DFT results

transition-state theory on r2SCAN+rVV10 gives the reaction Co(iPr-amd)2 → C16H33CoN4* + H* (by C-H scission; Co(iPr-amd)2 = bis(N,N'-diisopropylacetamidinato)cobalt) on bare Cu(111) (1.48 nm² cell, gas at 10 Pa) (remark: this method missed its lab check on sticking probabilities; a lower, reacted state exists; the adsorbed molecule has a nearly broken bond) an Arrhenius activation energy of the reaction from the adsorbed state at 250 °C of 0.77 eV, a log10 of the prefactor of the reaction from the adsorbed state in s⁻¹ at 250 °C of 13.5 and a log10 of the rate constant from the adsorbed state in s⁻¹ at 250 °C of 6.1.
optB88-vdW//r2SCAN+rVV10 gives the reaction HfCp(OMe)3 → C8H13HfO3* + H* (by C-H scission; HfCp(OMe)3 = (cyclopentadienyl)trimethoxohafnium) at a full inhibitor layer of aniline (bound by aniline → C6H6N* + ½ H2; 2.7 per nm²), less one molecule per cell, on clean (110) facet of W (1.48 nm² supercell) (remark: not checked against measurements; from a constrained structure, not a true saddle) an apparent activation energy relative to the separated reactants of -0.88 eV and an inhibitor-induced shift in transition-state energy (inhibited minus uninhibited surface, each at its best site) of 1.56 eV.
transition-state theory on HSE06-D3(BJ)//r2SCAN+rVV10 predicts that the reaction O-H* + RuCpEt(CO)2 → O-RuEt(CO)2* + CpH (RuCpEt(CO)2 = dicarbonyl(cyclopentadienyl)(ethyl)ruthenium) at a full inhibitor layer of acetic acid (bound by AcOH + OH* → C2H3O2* + H2O; 3.4 per nm²) on a-SiO2 slab with 4.1 surface OH per nm² (supercell area 1.45 nm², p_gas = 10 Pa) (remark: not checked against measurements; one patch of a glass that a learned potential made; the slab has a lower form; with estimated vibrations) has a lg(r_net / s⁻¹) per site, competing pathways excluded, T = 150 °C of -24.3, a lg(r_net / s⁻¹) per site, competing pathways excluded, T = 250 °C of -20.0 and a lg(r_net / s⁻¹) per site, competing pathways excluded, T = 350 °C of -17.1.
rev-vdW-DF2//r2SCAN+rVV10 predicts that the reaction Si-H* + Ru(EtCp)2 → Si-Ru(EtCp)* + EtCpH (Ru(EtCp)2 = bis(ethylcyclopentadienyl)ruthenium) on H-covered Si0.5Ge0.5(100)-(2×1) in which both atoms of every dimer carry one H each (1.22 nm² supercell) (remark: not checked against measurements; one random arrangement of the alloy) has an adsorbed-product state energy with respect to the isolated reactants of 0.86 eV, a reaction energy from the separated reactants to the separated products of 2.06 eV and a product desorption energy of 1.20 eV.
optB88-vdW//r2SCAN+rVV10 gives the reaction [C4H9S]* + TiBr4 → Br* + [C4H9S]TiBr3 at a full inhibitor layer of butanethiol (bound by BuSH → C4H9S* + ½ H2; 5.7 per nm²), less one molecule per cell, on clean (0001) facet of Ru (1.57 nm² supercell) (remark: not checked against measurements; from a constrained structure, not a true saddle; the products lie above the transition state; the top may be a constrained point on the way into the layer) an apparent activation energy relative to the separated reactants of -0.20 eV.
transition-state theory on optB88-vdW//r2SCAN+rVV10 predicts that the reaction O-H* + HfCp(NMe2)3 → O-Hf(C5H5)(NMe2)2* + HNMe2 (HfCp(NMe2)3 = (cyclopentadienyl)tris(dimethylamido)hafnium) at a full inhibitor layer of octylphosphonic acid (bound by OctPO3H2 + OH* → PC8H17O3* + H* + H2O; 5.0 per nm²) on a-HfO2 slab with 6.7 surface OH per nm² (supercell area 1.19 nm², p_gas = 10 Pa) (remark: not checked against measurements; a structure isn't fully relaxed; from a constrained structure, not a true saddle; one patch of a glass that a learned potential made; the final products' energy is unknown; the reference layer relaxed to a lower form; with estimated vibrations) has a lg(r_net / s⁻¹) per site, competing pathways excluded, T = 150 °C of -218.9, a lg(r_net / s⁻¹) per site, competing pathways excluded, T = 250 °C of -178.4 and a lg(r_net / s⁻¹) per site, competing pathways excluded, T = 350 °C of -151.0.
transition-state theory on rev-vdW-DF2//r2SCAN+rVV10 predicts that the reaction O-H* + Ru(tmm)(CO)3 → O-Ru(CO)3(tmm·H)* (Ru(tmm)(CO)3 = tricarbonyl(trimethylenemethane)ruthenium) at a full inhibitor layer of butylphosphonic acid (bound by BuPO3H2 → PC4H10O3* + H*; 2.8 per nm²) on wurtzite CoO(0001) with 5.7 bridging OH per nm² (a model of cobalt's native oxide) (1.40 nm² cell, gas at 10 Pa) (remark: not checked against measurements; a higher saddle may lie on the way; a product has no bond to the surface, and might desorb; a surface atom is drawn up, over an unknown barrier; an unconfirmed saddle; other bonds change too; the product can fall back, so it assumes a further step that takes 1 s; the true top may be higher; this method nearly closes the oxide's gap; with estimated vibrations) has a lg(r_net / s⁻¹) per site, competing pathways excluded, T = 150 °C of -9.6, a lg(r_net / s⁻¹) per site, competing pathways excluded, T = 250 °C of -10.4 and a lg(r_net / s⁻¹) per site, competing pathways excluded, T = 350 °C of -10.9.
RPBE//r2SCAN+rVV10 gives the reaction C5H7O2* + H2 → Hacac + H* at a full inhibitor layer of acetylacetone (enol) (bound by Hacac + OH* → C5H7O2* + H2O; 2.5 per nm²) on disordered RuO2 on Ru(0001) with an OH density of 3.8 nm⁻² (ruthenium native-oxide model) (1.57 nm² supercell) (remark: r2SCAN+rVV10 missed its lab check on layers' densities and losses; its electronic state is in doubt; one patch of a glass that a learned potential made) a barrier height measured from the adsorbed state of 1.14 eV, an apparent activation energy relative to the separated reactants of 1.22 eV, an adsorbed-product state energy with respect to the isolated reactants of 0.26 eV, a reaction energy from the separated reactants to the separated products of 0.00 eV, an E(separated products) − E(separated reactants), with the surface annealed of -0.43 eV and a product desorption energy of -0.26 eV.
transition-state theory on optB88-vdW//r2SCAN+rVV10 gives the reaction MoO2Cl2 → MoO2Cl* + Cl* at a full inhibitor layer of 2,2,6,6-tetramethyl-3,5-heptanedione (enol) (bound by Hthd → C11H19O2* + ½ H2; 1.7 per nm²) on clean (100)-oriented TiN surface (supercell area 1.78 nm², p_gas = 10 Pa) (remark: not checked against measurements; from a constrained structure, not a true saddle; its electronic state is in doubt; the rate leaves out the wait in a deeper state, so may be far too fast; the top may be a constrained point on the way into the layer; with estimated vibrations) a base-10 logarithm of the reverse rate coefficient in s⁻¹ at 400 °C of -6.4 and a log10 γ (γ = reaction probability per collision) at 400 °C of 0.0.
rev-vdW-DF2//r2SCAN+rVV10 predicts that the reaction [C8H17O3P]H* + MoO2Cl2 → [C8H17O3P]MoO2Cl* + HCl at a full inhibitor layer of octylphosphonic acid (bound by OctPO3H2 + NH2* → PC8H18O3* + NH3; 4.3 per nm²), less one molecule per cell, on amorphous Si3N4 with 4.3 NH2 and 4.3 NH per 100 Å² of surface (1.16 nm² supercell) (remark: not checked against measurements; an unconfirmed saddle; its edge-sharing tetrahedra may be unusually reactive; one patch of a glass that a learned potential made; the reference layer relaxed to a lower form; the slab has a lower form) has an apparent activation energy relative to the separated reactants of 0.20 eV and a barrier height measured from the adsorbed state of 0.64 eV.
optB88-vdW//r2SCAN+rVV10 predicts that an inhibitor layer of bis(dimethylamino)dimethylsilane (bound by SiMe2(NMe2)2 + H* → SiC4H12N* + C2H7N) on amorphous MoO3 with an OH density of 4.1 nm⁻², as a model of native Mo oxide (1.46 nm² supercell) (remark: r2SCAN+rVV10 missed its lab check on layers' densities and losses; one patch of a glass that a learned potential made; this layer may not form) has a mean reaction energy of the molecules added between 0 and 0.7 per nm² of -1.52 eV.
transition-state theory on optB88-vdW//r2SCAN+rVV10 predicts that the reaction GeCl4 → GeCl3* + Cl* (with one of the surface's OH pulled off it and onto the Ge, so that the unit has no bond to the surface) on a-Al2O3 slab with 7.2 surface OH per nm² (supercell area 1.11 nm², p_gas = 10 Pa) (remark: r2SCAN+rVV10 missed its lab check on sticking probabilities; a lower path may exist; a product has no bond to the surface, and might desorb; includes a surface proton's move; one patch of a glass that a learned potential made; the product can fall back, so it assumes a further step that takes 1 s; the saddle may be that of another motion; the slab has a lower form; with estimated vibrations) has a lg(r_net / s⁻¹) per site, competing pathways excluded, T = 150 °C of -1.2, a lg(r_net / s⁻¹) per site, competing pathways excluded, T = 250 °C of -3.3, a lg(r_net / s⁻¹) per site, competing pathways excluded, T = 350 °C of -5.0 and a lg(r_net / s⁻¹) per site, competing pathways excluded, T = 450 °C of -6.2.
transition-state theory on r2SCAN+rVV10 gives H2O adsorbed on a full inhibitor layer of butylphosphonic acid (bound by BuPO3H2 + H* → PC4H10O3* + H2; 5.1 per nm²) on Si(100)-(2×1), with one H on each dimer atom (1.18 nm² cell, gas at 10 Pa) (remark: this method missed its lab check on layers' densities and losses) a lg θeq for molecular adsorption at 250 °C, with no reactions considered of -8.1.
transition-state theory on HSE06-D3(BJ)//r2SCAN+rVV10 gives the reaction Ge-H* + MoO2Cl2 → Ge-(MoO2Cl2·H)* on H-terminated Ge(100)-(2×1), one H per surface dimer atom (supercell area 1.28 nm², p_gas = 10 Pa) (remark: r2SCAN+rVV10 missed its lab check on sticking probabilities; the product can fall back, so it assumes a further step that takes 1 s; with estimated vibrations) a lg(r_net / s⁻¹) per site, competing pathways excluded, T = 150 °C of -8.4, a lg(r_net / s⁻¹) per site, competing pathways excluded, T = 250 °C of -9.4, a lg(r_net / s⁻¹) per site, competing pathways excluded, T = 350 °C of -10.0 and a lg(r_net / s⁻¹) per site, competing pathways excluded, T = 450 °C of -10.5.
r2SCAN+rVV10 gives the reaction Mo(C6H6)(C6H6·H)* + H2 → MoH(C6H6)(C6H6·H)* + H* (with that H on an atom that held the fragment) on Mo(C6H6)2-dosed a-Ta2O5, 4.7 OH/nm², i.e. O-H* + Mo(C6H6)2 → O-Mo(C6H6)(C6H6·H)* (1.27 nm² supercell) (remark: not checked against measurements; a lower path may exist; one patch of a glass that a learned potential made; the slab has a lower form) a barrier height measured from the adsorbed state of 1.22 eV and an apparent activation energy relative to the separated reactants of 1.15 eV.
optB88-vdW//r2SCAN+rVV10 gives the reaction Si(nPr)(OMe)3 → Si(nPr)(OMe)2* + OMe* (with one of the surface's OH pulled off it and onto the Si; Si(nPr)(OMe)3 = trimethoxy(propyl)silane) on hydroxylated m-ZrO2(-111) surface (4.5 bridging OH/nm²) (1.33 nm² supercell) (remark: not checked against measurements) an adsorbed-product state energy with respect to the isolated reactants of -1.73 eV.